Computed values

Crystal, Symmetry, System, Method, Result
RbVCl3, "P63/mmc, #194", ε_biax = +0.75% in the (0001) plane, GGA-PBE, magnetization M 0.6 μB/atom
CSiO4, "F-43m, #216", -, PBE0@PBE, calculated smallest direct gap 8.354 eV
MoRe3, "Pmm2, #25", -, MACE-MPA-0 (machine-learned potential), B0 278 GPa
VSi, "Cmmm, #65", -, GGA-PBE, DOS within ~0.2 eV of EF 0.723 states/eV per atom